Q: What does rev-vdW-DF2 give for trigonal BiLa₂I₂ in No. 164?
A: The volume is 39.8 Å³ per atom.